Computed values

rhombohedral SrNa4Sb2 (space group R-3m) / HSE06+D3 / volume per atom: 27 Å³ per atom
tetragonal NiCo2Fe5 (space group P4/mmm) / r2SCAN / volume per atom: 11 Å³ per atom
Ho3NbO7 (space group P21/c) / PBEsol / volume per atom: 13 Å³ per atom
Hf3TiNi2Pd2Ge4 (space group Cmm2) / r2SCAN / volume per atom: 17 Å³ per atom
orthorhombic Zn6Au5Tb3 (space group Immm) / r2SCAN / volume per atom: 19 Å³ per atom
Ta3V2WC (space group Fd-3m) / PBEsol / volume per atom: 14 Å³ per atom
orthorhombic ZrHf3B4N (space group Pmmm) / PBEsol / volume per atom: 12 Å³ per atom
hexagonal Pd5Li6As (space group P-62m) / r2SCAN / volume per atom: 14 Å³ per atom